When Ru on Sn's site in rutile SnO2 (P42/mnm) is calculated with DD-RSH-CAM (remark: less sure for a partly filled d or f shell; the host's gap may be too wide), the double donor level (2+/+) above Ev is 0.88 eV, the double donor level (2+/+) below Ec is 3.26 eV, the donor level (+/0) above Ev is 2.14 eV, the donor level (+/0) below Ec is 2.00 eV, the acceptor level (0/-) above Ev is 3.88 eV and the acceptor level (0/-) below Ec is 0.26 eV. When AlHCl* → AlH* + Cl* on Al/Rh-terminated RhAl(110) is calculated with optB88-vdW//rev-vdW-DF2 (remark: this method puts whole depositions too far uphill; a bond is so stretched that an adsorbate may be little more than its pieces), the reaction energy relative to isolated adsorbed species, without coadsorbate interactions is 0.64 eV. When polar orthorhombic (Pca21) ZrO2 with Y on 6.25% of the cation sites and compensating vacancies on 1.56% of the O sites (stress-free, one quasi-random Zr30Y2O63 cell, uniform polarization reversal with the polar and spacer layers swapping roles) is calculated with r2SCAN meta-GGA (remark: not checked against measurements), the energy barrier for polarization reversal is 32.4 meV per formula unit, the total energy change on polarization reversal with the dopant configuration frozen is 15.6 meV per formula unit and the Ps along c (ΔP/2) is 45.5 μC/cm². We ran PBEsol + Boltzmann transport on Li5Ni3N3 (P-62m) (remark: the same calculation in r2SCAN missed its lab check) and found that its electron mean free path in the a direction at 295 K, as the ρλ product over the electron-phonon resistivity is 33.8 nm, its electron mean free path λ along c at 295 K, from the ρλ product and the phonon-limited resistivity is 36.0 nm, its current-weighted electron MFP along a at 295 K is 36.2 nm and its current-weighted electron mean free path along the c axis at 295 K is 36.7 nm. We ran r²SCAN+rVV10//rev-vdW-DF2 on Ti(CH3NCH2)(N(CH3)2) adsorbed on Si-terminated C54-TiSi2(111) (remark: the same calculation in rev-vdW-DF2 missed its lab check) and found that its energy of formation from Ti(s), CH4(g), NH3(g) and H2(g) is 2.27 eV. When Cu at the Ti position in anatase O2Ti (I41/amd, tetragonal) (charge +2, spin 5/2, about Cs symmetry, nucleus: O with 3 Ti at 1.91 to 2.01 Å, 3.78 Å from the atom with the most spin, mean of 2 alike) is calculated with r²SCAN on HSE06 geometries (remark: a lower, rearranged state exists), the ¹⁷O quadrupolar coupling constant CQ is -1.05 MHz and the atomic spin population (Voronoi partitioning) is 0.053 electrons. We ran LAK on r²SCAN geometries on a Ga atom (bonded to 4 O; 3.51 Å from the defect) at an O vacancy (charge +2; the missing O was bonded to 1 In and 2 Ga; nearest metals In at 2.3 Å, Ga at 2.5 Å, Zn at 2.9 Å, Ga at 3.1 Å and Ga at 3.5 Å) in amorphous InGaZnO4 with a low mass density of 5.53 g cm⁻³ (remark: such values missed their lab check; a learned potential made the glass) and found that its ⁷¹Ga quadrupole coupling constant (C_Q) is 12.2 MHz. When the intermediate in the aqueous cleavage of the Si-O bond of Si(OH)3-OSiH3 (a cluster model of SiO2) by F⁻ (2 further explicit waters, etchant at 1 mol/L, associative path; at this point: adduct) is calculated with ωB97M-V/SMD//B3LYP-D4, the Si–O(leaving group) Wiberg bond index is 0.53, the IAO charge on the central Si atom is 1.90 e, the q_IAO(leaving O) is -1.02 e and the Wiberg bond order of the new Si–F bond is 0.46.